First-principles data

amorphous TeO2, reaction Te-O + H2O → Te-OH + H-O of one molecule with one Te-O bond, at one 1.86 Å bond picked as typical, with the attacked Te bonded to 4 O, and the leaving O to 2 Te at an angle of 156° to the bond / r2SCAN+rVV10 (remark: not checked against measurements; a learned potential made the glass) / energy of the pre-reaction complex relative to the gas-phase molecule and the bare glass -0.43 eV
MgSiO3 in non-crystalline form, reaction Si-O + HBr → Si-Br + H-O of one molecule with one Si-O bond, at one 1.64 Å bond picked for a low transition state, with the attacked Si bonded to 4 O, and the leaving O to 2 Si and 1 Mg at angles of 124° and 130° to the bond / PBE0-D3(BJ) on r2SCAN+rVV10 geometries (remark: not checked against measurements; a learned potential made the glass; other bonds change too; the search is unsure in glasses with a metal) / energy of the pre-reaction complex relative to the gas-phase molecule and the bare glass 0.78 eV
amorphous SiO2 of low density, reaction Si-O + H2 → Si-H + H-O of one molecule with one Si-O bond, at one 1.61 Å bond picked as typical, with the attacked Si bonded to 4 O, and the leaving O to 2 Si at an angle of 146° to the bond / r2SCAN+rVV10 (remark: not checked against measurements; the glass is a bond-switching model) / energy of the pre-reaction complex relative to the gas-phase molecule and the bare glass -0.10 eV
amorphous Al2SiO5, reaction Al-O + HCl → Al-Cl + H-O of one molecule with one Al-O bond, at one 1.75 Å bond picked as typical, with the attacked Al bonded to 4 O, and the leaving O to 1 Si and 2 Al at angles of 116° and 150° to the bond / r2SCAN+rVV10 (remark: not checked against measurements; a learned potential made the glass; the search is unsure in glasses with a metal) / energy of the pre-reaction complex relative to the gas-phase molecule and the bare glass 3.57 eV
Si40O70 model of amorphous SiOₓ with x = 1.75, reaction Si-O + H2 → Si-H + H-O of one molecule with one Si-O bond, at one 1.65 Å bond picked for a low transition state, with the attacked Si bonded to 2 O and 2 Si, and the leaving O to 2 Si at an angle of 146° to the bond / r2SCAN on r2SCAN+rVV10 geometries (remark: not checked against measurements; the glass is a bond-switching model) / energy of the pre-reaction complex relative to the gas-phase molecule and the bare glass -0.01 eV
amorphous Zr2Al2O7, reaction Zr-O + H2 → Zr-H + H-O of one molecule with one Zr-O bond, at one 2.23 Å bond picked for a low transition state, with the attacked Zr bonded to 7 O, and the leaving O to 3 Zr at angles of 87° and 146° to the bond / r2SCAN on r2SCAN+rVV10 geometries (remark: not checked against measurements; a learned potential made the glass; other bonds change too; the search is unsure in glasses with a metal) / energy of the pre-reaction complex relative to the gas-phase molecule and the bare glass 0.75 eV
amorphous ZnSnO3, reaction Sn-O + HF → Sn-F + H-O of one molecule with one Sn-O bond, at one 2.05 Å bond picked for a low transition state, with the attacked Sn bonded to 6 O, and the leaving O to 3 Sn at angles of 109° and 144° to the bond / r2SCAN on r2SCAN+rVV10 geometries (remark: not checked against measurements; a learned potential made the glass; the search is unsure in glasses with a metal; the energy may include a settling of the glass) / energy of the pre-reaction complex relative to the gas-phase molecule and the bare glass -0.14 eV
borophosphosilicate glass with three B and two P to 14 Si (modelled as Si28B6P4O75), reaction P-O + HCl → P-Cl + H-O of one molecule with one P-O bond, at one 1.56 Å bond picked as typical, with the attacked P bonded to 4 O, and the leaving O to 1 P and 1 Si at an angle of 138° to the bond / r2SCAN+rVV10 (remark: not checked against measurements; the glass is a bond-switching model) / energy of the pre-reaction complex relative to the gas-phase molecule and the bare glass -0.44 eV
GeS2 in non-crystalline form, reaction S-S + H2O → S-OH + H-S of one molecule with one S-S bond, at one 2.06 Å bond picked as typical, with the attacked S bonded to 1 S and 1 Ge, and the leaving S to 1 S and 1 Ge at an angle of 102° to the bond / r2SCAN on r2SCAN+rVV10 geometries (remark: not checked against measurements; a learned potential made the glass) / energy of the pre-reaction complex relative to the gas-phase molecule and the bare glass -0.16 eV
GeSe in non-crystalline form, reaction Ge-Ge + NH3 → Ge-NH2 + H-Ge of one molecule with one Ge-Ge bond, at one 2.5 Å bond picked for a low transition state, with the attacked Ge bonded to 4 Ge, and the leaving Ge to 3 Se and 1 Ge at angles of 92°, 93° and 148° to the bond / r2SCAN+rVV10 (remark: not checked against measurements; a learned potential made the glass) / energy of the pre-reaction complex relative to the gas-phase molecule and the bare glass 0.48 eV
Hf2Si2O5N2 in non-crystalline form, reaction Hf-N + H2 → Hf-H + H-N of one molecule with one Hf-N bond, at one 2.01 Å bond picked for a low transition state, with the attacked Hf bonded to 3 O and 2 N, and the leaving N to 4 Hf at angles of 96°, 103° and 151° to the bond / r2SCAN+rVV10 (remark: not checked against measurements; a learned potential made the glass; the search is unsure in glasses with a metal) / energy of the pre-reaction complex relative to the gas-phase molecule and the bare glass 0.07 eV
Nb2O5 in non-crystalline form, reaction Nb-O + NH3 → Nb-NH2 + H-O of one molecule with one Nb-O bond, at one 2.05 Å bond picked as typical, with the attacked Nb bonded to 7 O, and the leaving O to 2 Nb at an angle of 110° to the bond / r2SCAN on r2SCAN+rVV10 geometries (remark: not checked against measurements; a learned potential made the glass; other bonds change too; the search is unsure in glasses with a metal) / energy of the pre-reaction complex relative to the gas-phase molecule and the bare glass -0.39 eV
BSG (Si30B8O72, B:Si = 4:15), reaction Si-O + H2 → Si-H + H-O of one molecule with one Si-O bond, at one 1.63 Å bond picked as typical, with the attacked Si bonded to 4 O, and the leaving O to 2 Si at an angle of 126° to the bond / r2SCAN+rVV10 (remark: not checked against measurements; the glass is a bond-switching model) / energy of the pre-reaction complex relative to the gas-phase molecule and the bare glass -0.06 eV
InGaZnO4 in non-crystalline form, reaction Ga-O + CH3OH → Ga-OCH3 + H-O of one molecule with one Ga-O bond, at one 1.91 Å bond picked for a low transition state, with the attacked Ga bonded to 5 O, and the leaving O to 2 Ga and 1 In at angles of 104° and 105° to the bond / rev-vdW-DF2 on r2SCAN+rVV10 geometries (remark: not checked against measurements; a learned potential made the glass; other bonds change too; the search is unsure in glasses with a metal) / energy of the pre-reaction complex relative to the gas-phase molecule and the bare glass 0.78 eV
PSG with a 1:8 P:Si atomic ratio (modeled as Si32P4O74), reaction Si-O + CH3OH → Si-OCH3 + H-O of one molecule with one Si-O bond, at one 1.61 Å bond picked as typical, with the attacked Si bonded to 4 O, and the leaving O to 2 Si at an angle of 162° to the bond / rev-vdW-DF2 on r2SCAN+rVV10 geometries (remark: not checked against measurements; the glass is a bond-switching model) / energy of the pre-reaction complex relative to the gas-phase molecule and the bare glass -0.42 eV
amorphous GeSe2, reaction Se-Se + H2S → Se-SH + H-Se of one molecule with one Se-Se bond, at one 2.36 Å bond picked as typical, with the attacked Se bonded to 1 Ge and 1 Se, and the leaving Se to 1 Se and 1 Ge at an angle of 101° to the bond / r2SCAN+rVV10 (remark: not checked against measurements; a learned potential made the glass) / energy of the pre-reaction complex relative to the gas-phase molecule and the bare glass -0.33 eV